Relaxed structures from a DFT study of these cases:
- rutile TiO2 with 1 Zn for Ti and 1 W for Ti in 16 formula units; lowest arrangement found, stress-free
- anatase TiO2 with 1 Zn for Ti and 1 W for Ti in 16 formula units; lowest arrangement found, stress-free
- α-PbO2-type TiO2 with 1 Zn for Ti and 1 W for Ti in 16 formula units; lowest arrangement found, stress-free

They can include metastable forms, forms that only their symmetry keeps from distorting, and reference structures, such as a clean host or a free molecule. Many lattices were held, and may come from another functional. Learned potentials proposed many of the starting structures, and made any amorphous part.

A crystal, started in the rutile structure (Ti14WZnO32), loosely relaxed in PBEsol with the lattice free:
{"group": "Cm", "cell": {"a": 11.785, "b": 12.997, "c": 8.808, "beta": 131.96}, "sites": [["O", "2a", 0.0893, 0, 0.1981], ["O", "2a", 0.0996, 0.5, 0.1905], ["O", "2a", 0.1458, 0.5, 0.802], ["O", "2a", 0.1558, 0, 0.7947], ["O", "2a", 0.3399, 0.5, 0.1904], ["O", "2a", 0.3578, 0, 0.1982], ["O", "2a", 0.3879, 0.5, 0.7947], ["O", "2a", 0.4053, 0, 0.802], ["O", "4b", 0.0954, 0.2503, 0.6919], ["O", "4b", 0.1224, 0.3507, 0.9956], ["O", "4b", 0.1225, 0.0982, 0.4962], ["O", "4b", 0.1226, 0.4018, 0.4962], ["O", "4b", 0.1228, 0.1563, 0.9965], ["O", "4b", 0.15, 0.2505, 0.3007], ["O", "4b", 0.3458, 0.2497, 0.6919], ["O", "4b", 0.3706, 0.0975, 0.4923], ["O", "4b", 0.3716, 0.3479, 0.996], ["O", "4b", 0.3735, 0.1521, 0.996], ["O", "4b", 0.3744, 0.4026, 0.4998], ["O", "4b", 0.3996, 0.2505, 0.3008], ["Ti", "2a", 0.0057, 0, 0.5121], ["Ti", "2a", 0.2391, 0, 0.4806], ["Ti", "2a", 0.2551, 0.5, 0.5123], ["Ti", "2a", 0.367, 0, 0.9963], ["Ti", "2a", 0.3781, 0.5, 0.9963], ["Ti", "2a", 0.4902, 0, 0.4809], ["Ti", "4b", 0.1177, 0.25, 0.4909], ["Ti", "4b", 0.2442, 0.2437, 0.9881], ["Ti", "4b", 0.3673, 0.2499, 0.4901], ["Ti", "4b", 0.4927, 0.2563, 0.9879], ["W", "2a", 0.1226, 0.5, 0.9964], ["Zn", "2a", 0.1231, 0, 0.9973]]}

A crystal, started in the rutile structure (Ti14WZnO32), relaxed in PBEsol with the lattice free:
{"group": "Fmm2", "cell": {"a": 12.995, "b": 13.068, "c": 11.793}, "sites": [["O", "8c", 0, 0.0965, 0.3729], ["O", "8c", 0, 0.0971, 0.6234], ["O", "8c", 0, 0.1013, 0.8662], ["O", "8c", 0, 0.1019, 0.1376], ["O", "8d", 0.1501, 0, 0.2503], ["O", "8d", 0.1514, 0, 0.4992], ["O", "8d", 0.1525, 0, 0.75], ["O", "8d", 0.1556, 0, 0.0009], ["O", "16e", 0.0974, 0.2489, 0.0001], ["O", "16e", 0.0983, 0.2496, 0.7494], ["O", "16e", 0.2496, 0.1521, 0.6248], ["O", "16e", 0.2497, 0.1522, 0.3751], ["Ti", "4a", 0, 0, 0.5036], ["Ti", "4a", 0, 0, 0.7536], ["Ti", "8b", 0.25, 0.25, 0.2468], ["Ti", "8b", 0.25, 0.25, 0.4967], ["Ti", "8c", 0, 0.2423, 0.8736], ["Ti", "8c", 0, 0.2466, 0.6239], ["Ti", "8d", 0.2437, 0, 0.8766], ["Ti", "8d", 0.2479, 0, 0.621], ["W", "4a", 0, 0, 0.2484], ["Zn", "4a", 0, 0, 0.9983]]}

A crystal, started in the rutile structure (Ti14WZnO32), relaxed in r2SCAN+rVV10 with the lattice free:
{"group": "Fmm2", "cell": {"a": 12.973, "b": 13.036, "c": 11.837}, "sites": [["O", "8c", 0, 0.0965, 0.3725], ["O", "8c", 0, 0.0972, 0.623], ["O", "8c", 0, 0.1013, 0.866], ["O", "8c", 0, 0.1016, 0.1373], ["O", "8d", 0.1499, 0, 0.2499], ["O", "8d", 0.1513, 0, 0.4991], ["O", "8d", 0.1525, 0, 0.7497], ["O", "8d", 0.1556, 0, 0.0006], ["O", "16e", 0.0974, 0.2488, 0.9999], ["O", "16e", 0.0983, 0.2495, 0.7491], ["O", "16e", 0.2496, 0.1522, 0.3748], ["O", "16e", 0.2496, 0.152, 0.6245], ["Ti", "4a", 0, 0, 0.5024], ["Ti", "4a", 0, 0, 0.7533], ["Ti", "8b", 0.25, 0.25, 0.2494], ["Ti", "8b", 0.25, 0.25, 0.4993], ["Ti", "8c", 0, 0.2424, 0.8739], ["Ti", "8c", 0, 0.246, 0.6243], ["Ti", "8d", 0.2435, 0, 0.8768], ["Ti", "8d", 0.2479, 0, 0.6211], ["W", "4a", 0, 0, 0.2473], ["Zn", "4a", 0, 0, 0.9978]]}

A crystal, started in the rutile structure (Ti14WZnO32), relaxed in LDA with the lattice free:
{"group": "Fmm2", "cell": {"a": 12.879, "b": 12.949, "c": 11.71}, "sites": [["O", "8c", 0, 0.097, 0.3727], ["O", "8c", 0, 0.0973, 0.6231], ["O", "8c", 0, 0.1015, 0.8663], ["O", "8c", 0, 0.1021, 0.1363], ["O", "8d", 0.1504, 0, 0.2499], ["O", "8d", 0.1513, 0, 0.4984], ["O", "8d", 0.1522, 0, 0.7493], ["O", "8d", 0.1547, 0, 0.0009], ["O", "16e", 0.0976, 0.2491, 0.9998], ["O", "16e", 0.0985, 0.2498, 0.7491], ["O", "16e", 0.2495, 0.1519, 0.6244], ["O", "16e", 0.2498, 0.152, 0.3747], ["Ti", "4a", 0, 0, 0.5036], ["Ti", "4a", 0, 0, 0.7534], ["Ti", "8b", 0.25, 0.25, 0.2496], ["Ti", "8b", 0.25, 0.25, 0.4995], ["Ti", "8c", 0, 0.2428, 0.8743], ["Ti", "8c", 0, 0.2468, 0.6244], ["Ti", "8d", 0.2433, 0, 0.8767], ["Ti", "8d", 0.248, 0, 0.6211], ["W", "4a", 0, 0, 0.248], ["Zn", "4a", 0, 0, 0.9976]]}

A crystal, started in the columbite structure (32 O, 14 Ti, 1 W and 1 Zn atoms), loosely relaxed in PBEsol with the lattice free:
48
Lattice="4.5494 5.5245 -0.0032 4.5456 -5.5214 -0.0034 0.0071 -0.0002 -9.8104" pbc="T T T"
O 8.147 -0.593 -9.477
O 3.355 2.04 -9.496
O 3.307 -3.427 -9.42
O 3.516 -0.688 -9.43
Ti 2.254 -1.81 -8.626
Ti 4.461 -4.593 -8.528
Zn 6.864 -1.781 -8.531
Ti 4.66 0.842 -8.509
O 1.036 -0.683 -7.766
O 5.797 2.107 -7.763
O 5.756 -3.494 -7.742
O 5.527 -0.6 -7.702
O 3.306 -2.121 -6.963
O 3.494 0.644 -6.954
O 8.036 0.639 -6.955
O 3.364 3.373 -6.84
Ti 4.504 -0.961 -6.156
Ti 2.246 1.817 -6.197
Ti 4.55 4.524 -6.154
Ti 6.827 1.853 -6.114
O 5.762 -2.098 -5.304
O 1.045 0.671 -5.288
O 5.594 0.675 -5.302
O 5.804 3.41 -5.295
O 3.317 -3.42 -4.509
O 3.508 -0.637 -4.488
O 8.057 -0.641 -4.499
O 3.298 2.108 -4.47
Ti 6.791 -1.774 -3.754
Ti 4.565 0.984 -3.766
Ti 4.55 -4.591 -3.727
Ti 2.272 -1.773 -3.653
O 1.043 -0.653 -2.863
O 5.583 -0.663 -2.856
O 5.793 -3.429 -2.831
O 5.777 2.095 -2.849
O 3.312 -2.102 -2.058
O 3.464 0.688 -2.055
O 8.073 0.663 -2.065
O 3.297 3.398 -2.058
Ti 4.575 -0.99 -1.215
W 2.303 1.833 -1.186
Ti 6.817 1.786 -1.249
Ti 4.494 4.569 -1.21
O 5.771 -2.155 -0.491
O 5.581 0.632 -0.412
O 1.101 0.67 -0.442
O 5.786 3.417 -0.418

A crystal, started in the columbite structure (32 O, 14 Ti, 1 W and 1 Zn atoms), loosely relaxed in PBEsol with the lattice free:
48
Lattice="4.557 5.5315 -0.003 4.5367 -5.5147 -0.0071 0.0109 -0.0036 -9.8115" pbc="T T T"
O 3.338 -3.485 -9.457
O 3.551 -0.611 -9.503
O 8.051 -0.677 -9.421
O 3.296 2.106 -9.414
Ti 4.579 -4.576 -8.599
Zn 2.24 -1.85 -8.574
Ti 6.877 -1.792 -8.508
Ti 4.524 0.989 -8.505
O 5.784 -3.393 -7.766
O 5.558 -0.663 -7.784
O 0.975 -0.594 -7.714
O 5.733 2.066 -7.705
O 8.038 0.674 -6.962
O 3.315 3.428 -6.95
O 3.34 -2.139 -6.86
O 3.484 0.645 -6.946
Ti 6.858 1.839 -6.165
Ti 4.595 4.645 -6.195
Ti 4.507 -0.982 -6.145
Ti 2.223 1.806 -6.11
O 5.788 -2.103 -5.3
O 1.03 0.67 -5.283
O 5.603 0.679 -5.296
O 5.773 3.451 -5.304
O 3.291 -3.407 -4.478
O 3.511 -0.646 -4.488
O 8.04 -0.625 -4.487
O 3.31 2.131 -4.506
Ti 2.211 -1.785 -3.759
Ti 4.616 1.003 -3.757
Ti 6.881 -1.797 -3.721
Ti 4.495 -4.546 -3.637
O 1.039 -0.664 -2.854
O 5.798 2.113 -2.873
O 5.77 -3.424 -2.836
O 5.583 -0.63 -2.816
O 3.532 0.647 -2.059
O 8.04 0.693 -2.063
O 3.292 3.41 -2.051
O 3.358 -2.071 -2.045
Ti 2.288 1.785 -1.255
W 4.52 -0.932 -1.208
Ti 6.805 1.805 -1.168
Ti 4.572 4.538 -1.209
O 5.76 3.383 -0.52
O 5.737 -2.078 -0.439
O 1.054 0.647 -0.403
O 5.577 0.638 -0.407

A crystal, started in the columbite structure (Ti14WZnO32), loosely relaxed in PBEsol with the lattice free:
{"group": "C2", "cell": {"a": 9.099, "b": 11.039, "c": 9.816, "beta": 90.1}, "sites": [["O", "4c", 0.1107, 0.557, 0.1672], ["O", "4c", 0.1117, 0.4424, 0.4153], ["O", "4c", 0.1138, 0.5583, 0.6596], ["O", "4c", 0.1141, 0.9386, 0.4183], ["O", "4c", 0.1146, 0.06, 0.6645], ["O", "4c", 0.1151, 0.4402, 0.9162], ["O", "4c", 0.1185, 0.9343, 0.9105], ["O", "4c", 0.1188, 0.055, 0.1773], ["O", "4c", 0.1301, 0.6889, 0.4196], ["O", "4c", 0.1335, 0.8079, 0.1676], ["O", "4c", 0.1339, 0.3053, 0.1655], ["O", "4c", 0.1359, 0.6887, 0.9153], ["O", "4c", 0.1363, 0.811, 0.6626], ["O", "4c", 0.1371, 0.1906, 0.4179], ["O", "4c", 0.1372, 0.3099, 0.6646], ["O", "4c", 0.1421, 0.1936, 0.9126], ["Ti", "2a", 0, 0.587, 0], ["Ti", "2b", 0, 0.0871, 0.5], ["Ti", "4c", 0.0031, 0.4095, 0.7585], ["Ti", "4c", 0.0032, 0.9141, 0.75], ["Ti", "4c", 0.2398, 0.1647, 0.2454], ["Ti", "4c", 0.242, 0.1636, 0.7609], ["Ti", "4c", 0.2439, 0.8342, 0.0032], ["Ti", "4c", 0.2497, 0.3398, 0.4978], ["W", "2b", 0, 0.5857, 0.5], ["Zn", "2a", 0, 0.0815, 0]]}

A crystal, started in the columbite structure (32 O, 14 Ti, 1 W and 1 Zn atoms), loosely relaxed in PBEsol with the lattice free:
48
Lattice="4.5449 5.5188 0.0018 4.5544 -5.5267 -0.0053 0.0037 -0.0064 -9.8144" pbc="T T T"
O 3.495 -0.663 -9.394
O 8.064 -0.642 -9.401
O 3.308 2.117 -9.397
O 3.371 -3.381 -9.317
Ti 4.589 -4.541 -8.669
Ti 2.322 -1.905 -8.67
Ti 6.779 -1.786 -8.659
Ti 4.578 0.939 -8.6
O 5.813 -3.429 -7.75
O 1.04 -0.672 -7.702
O 5.594 -0.69 -7.74
O 5.791 2.073 -7.738
O 8.082 0.619 -6.952
O 3.288 -2.116 -6.924
O 3.503 0.643 -6.937
O 3.359 3.436 -6.938
Ti 4.504 -0.982 -6.119
Ti 2.273 1.756 -6.122
Ti 6.856 1.759 -6.143
W 4.572 4.565 -6.131
O 5.743 3.421 -5.35
O 5.801 -2.117 -5.31
O 1.03 0.61 -5.327
O 5.602 0.656 -5.318
O 8.068 -0.677 -4.566
O 3.314 -3.437 -4.513
O 3.503 -0.694 -4.521
O 3.296 2.091 -4.525
Ti 6.744 -1.868 -3.66
Ti 4.588 0.983 -3.694
Ti 4.509 -4.573 -3.582
Ti 2.361 -1.841 -3.551
O 5.742 2.147 -2.972
O 5.799 -3.398 -2.853
O 1.049 -0.655 -2.871
O 5.606 -0.641 -2.858
O 3.369 -2.04 -2.062
O 8.119 0.592 -2.089
O 3.519 0.676 -2.056
O 3.303 3.405 -2.056
Ti 4.537 4.569 -1.257
Ti 4.586 -0.866 -1.185
Ti 2.336 1.808 -1.214
Zn 6.799 1.8 -1.233
O 5.793 -2.103 -0.402
O 1.057 0.679 -0.402
O 5.521 0.601 -0.337
O 5.74 3.484 -0.342

A crystal, started in the columbite structure (32 O, 14 Ti, 1 W and 1 Zn atoms), relaxed in PBEsol with the lattice free:
48
Lattice="4.5587 5.5315 0.0083 4.5423 -5.5178 0.0039 -0.0131 -0.0039 -9.7994" pbc="T T T"
O 3.291 -3.454 -9.379
O 3.49 -0.683 -9.37
O 8.057 -0.651 -9.376
O 3.289 2.064 -9.372
Ti 4.487 -4.632 -8.603
Ti 6.753 -1.769 -8.6
Ti 4.585 0.94 -8.582
Ti 2.301 -1.84 -8.479
O 5.6 -0.642 -7.816
O 5.75 -3.417 -7.666
O 1.016 -0.681 -7.719
O 5.754 2.077 -7.719
O 3.236 -2.182 -6.958
O 8.079 0.629 -6.908
O 3.429 0.735 -6.931
O 3.296 3.397 -6.932
Zn 4.553 -0.958 -6.097
W 2.233 1.832 -6.066
Ti 6.868 1.815 -6.114
Ti 4.532 4.52 -6.121
O 1.071 0.641 -5.298
O 5.777 3.436 -5.267
O 5.869 -2.18 -5.231
O 5.625 0.71 -5.231
O 3.326 -3.426 -4.471
O 8.068 -0.662 -4.467
O 3.334 2.07 -4.509
O 3.473 -0.643 -4.381
Ti 2.301 -1.793 -3.698
Ti 4.644 0.876 -3.671
Ti 6.837 -1.79 -3.611
Ti 4.49 -4.571 -3.547
O 5.79 -3.444 -2.822
O 1.016 -0.668 -2.825
O 5.596 -0.67 -2.811
O 5.78 2.075 -2.802
O 3.305 -2.126 -2.02
O 3.521 0.632 -1.996
O 8.048 0.655 -2.009
O 3.328 3.384 -2.017
Ti 4.484 -0.983 -1.187
Ti 2.313 1.766 -1.197
Ti 6.775 1.837 -1.197
Ti 4.598 4.521 -1.204
O 5.77 -2.116 -0.382
O 1.038 0.625 -0.37
O 5.587 0.654 -0.383
O 5.784 3.389 -0.378

A crystal, started in the columbite structure (32 O, 14 Ti, 1 W and 1 Zn atoms), loosely relaxed in r2SCAN+rVV10 with the lattice free:
48
Lattice="4.5553 5.5315 0.0072 4.5391 -5.518 0.004 -0.012 -0.0028 -9.8074" pbc="T T T"
O 3.294 -3.449 -9.39
O 3.486 -0.676 -9.38
O 8.049 -0.645 -9.386
O 3.292 2.071 -9.382
Ti 4.483 -4.627 -8.609
Ti 6.75 -1.764 -8.604
Ti 4.583 0.941 -8.589
Ti 2.3 -1.837 -8.484
O 5.602 -0.634 -7.819
O 5.746 -3.411 -7.666
O 1.019 -0.675 -7.722
O 5.745 2.084 -7.724
O 3.238 -2.186 -6.969
O 8.069 0.625 -6.917
O 3.423 0.731 -6.934
O 3.297 3.393 -6.939
Zn 4.552 -0.966 -6.102
W 2.232 1.824 -6.072
Ti 6.859 1.811 -6.117
Ti 4.527 4.518 -6.126
O 1.075 0.639 -5.299
O 5.771 3.431 -5.271
O 5.866 -2.188 -5.235
O 5.624 0.7 -5.236
O 3.33 -3.419 -4.479
O 8.06 -0.656 -4.473
O 3.336 2.077 -4.521
O 3.466 -0.637 -4.391
Ti 2.301 -1.788 -3.701
Ti 4.638 0.878 -3.677
Ti 6.831 -1.789 -3.618
Ti 4.486 -4.567 -3.55
O 5.784 -3.439 -2.822
O 1.021 -0.662 -2.824
O 5.594 -0.666 -2.813
O 5.772 2.081 -2.806
O 3.307 -2.131 -2.024
O 3.515 0.628 -2.001
O 8.038 0.65 -2.015
O 3.329 3.381 -2.023
Ti 4.482 -0.986 -1.188
Ti 2.313 1.765 -1.196
Ti 6.77 1.834 -1.201
Ti 4.595 4.519 -1.206
O 5.762 -2.12 -0.378
O 1.041 0.622 -0.368
O 5.586 0.65 -0.382
O 5.776 3.384 -0.377

A crystal, started in the columbite structure (32 O, 14 Ti, 1 W and 1 Zn atoms), loosely relaxed in LDA with the lattice free:
48
Lattice="4.5203 5.4762 0.0075 4.5047 -5.4633 0.0044 -0.0129 -0.0027 -9.7291" pbc="T T T"
O 3.264 -3.414 -9.311
O 3.462 -0.669 -9.302
O 7.988 -0.644 -9.308
O 3.259 2.047 -9.301
Ti 4.452 -4.588 -8.534
Ti 6.701 -1.758 -8.539
Ti 4.547 0.922 -8.521
Ti 2.285 -1.827 -8.418
O 5.55 -0.636 -7.756
O 1.009 -0.667 -7.665
O 5.708 2.063 -7.664
O 5.701 -3.382 -7.617
O 3.218 -2.156 -6.903
O 8.012 0.621 -6.858
O 3.406 0.72 -6.882
O 3.267 3.362 -6.885
Zn 4.515 -0.941 -6.052
Ti 6.802 1.803 -6.069
Ti 4.495 4.484 -6.077
W 2.216 1.817 -6.023
O 1.054 0.628 -5.257
O 5.812 -2.154 -5.195
O 5.576 0.696 -5.198
O 5.73 3.396 -5.233
O 3.306 2.056 -4.473
O 3.297 -3.391 -4.437
O 8.001 -0.654 -4.434
O 3.447 -0.634 -4.354
Ti 2.282 -1.783 -3.669
Ti 6.777 -1.779 -3.582
Ti 4.599 0.864 -3.641
Ti 4.452 -4.534 -3.527
O 5.744 -3.407 -2.806
O 1.009 -0.66 -2.808
O 5.55 -0.66 -2.788
O 5.733 2.061 -2.784
O 3.279 -2.107 -2.006
O 3.493 0.625 -1.986
O 7.981 0.642 -1.991
O 3.3 3.348 -2.001
Ti 4.45 -0.965 -1.178
Ti 2.288 1.756 -1.188
Ti 6.724 1.825 -1.189
Ti 4.559 4.484 -1.195
O 5.722 -2.102 -0.383
O 1.029 0.615 -0.371
O 5.541 0.641 -0.383
O 5.737 3.355 -0.372
